HSE06@PBE gives AlBN2 in P3m1 a calculated minimum direct band gap of 6.532 eV. HSE06 gives Hf2GeTiO8 in C222 (on the lattice of Hf2ZrTiO8) a calculated minimum direct band gap of 4.403 eV. r2SCAN gives trigonal Te in P3121 (+0.5% biaxial strain in the (0001) plane) a calculated minimum direct band gap of 0.584 eV. Experimentally, unstrained Te (P3121) has a band gap of 0.32 eV (300 K, direct). PBE gives TlCsBrF2 in Imm2 (-1% uniaxial strain along [001]) a calculated minimum direct band gap of 2.570 eV. HSE06@PBE gives cadmium carbonate (CdCO3) in R-3c (on the lattice of ZnCO3) a calculated minimum direct band gap of 6.200 eV. LDA gives a free-standing 2D crystal of Bi2Se2Te (-1% biaxial strain in its plane) a calculated minimum direct band gap of 1.262 eV. GFN1-xTB (tight binding) predicts that Ge9Si7 in Pm (remark: doubtful: the gap is so narrow that the bands may be crossed or inverted) has a calculated minimum direct band gap of 0.163 eV. PBE0@PBE gives Hf2GeSiO8 in Cmm2 a calculated minimum direct band gap of 5.167 eV.